Simulation summary

wurtzite GaN (P63mc), Ag on Ga's site, charge +1, spin 3/2, about C3v symmetry, nucleus: Ag with 4 N at 2.14 Å, part of the defect and with the most spin by HSE06 hybrid DFT (remark: transition-metal guests' couplings missed their lab check; the orbital term is left out, and may be large) => anisotropic ¹⁰⁷Ag hyperfine constant b (A∥ = a + 2b) -0.24 MHz